Simulation summary

r2SCAN+rVV10 gives C$_{19}$H$_{13}$NO (#2) an average volume per atom of 9.2 Å^3/atom.
r2SCAN gives LiPdInF$_{6}$ (#102) a formation energy relative to the convex hull of 22 meV per atom, a cohesive energy per atom of 3.90 eV/atom and a density ρ of 4.92 g/cm³.